Formula	Symmetry	Theory	Magnetic anisotropy constant [MJ/m³]	Magnetic anisotropy energy [meV per magnetic atom]
YPaV2O8	I-4m2	r²SCAN with spin–orbit coupling	-0.073	-0.074
hexagonal Ti3Co2Zn3	P-62m	r²SCAN with spin–orbit coupling	-0.18	-0.063